an isolated pair of neutral N and Sr atoms, lowest electronic state found, relative to the separate atoms; scalar-relativistic ωB97M-V (remark: not checked against measurements); interaction energy ΔE_int at 1 Å 42.32 eV; interaction energy ΔE_int at 1.1 Å 24.97 eV; interaction energy ΔE_int at 1.2 Å 14.70 eV; interaction energy ΔE_int at 1.3 Å 8.571 eV; interaction energy ΔE_int at 1.4 Å 4.807 eV; interaction energy ΔE_int at 1.5 Å 2.400 eV
amorphous indium-gallium oxide (3:1 In:Ga), O atom (neighbours In at 2.04 Å (which has 6 O), In at 2.09 Å (5 O), In at 2.13 Å (6 O); 3.0 Å from the defect) at an O vacancy (charge +1; the missing O was bonded to 1 In and 2 Ga; nearest metals Ga at 1.7 Å, Ga at 2.2 Å, In at 2.2 Å, In at 3.2 Å and Ga at 3.2 Å); r2SCAN (remark: a learned potential made the glass; this form is never the stable one in HSE06); local s spin magnetization inside the PAW sphere 0.003 electrons; p-projected spin density integrated over the atomic PAW sphere 0.047 electrons